Crystal & Symmetry & System & Functional & 50th-percentile optical transition energy [eV] & Energy relative to the unstrained structure [meV/atom] & Direction-averaged in-plane stress σ$_{ip}$ (positive for tension) [GPa] \\
\hline
BaZrF$_6$ & Fm$\bar{3}$m, cubic & under biaxial strain of -2.25% in the (110) plane & r2SCAN & 12.65 & 6.263 & -1.664 \\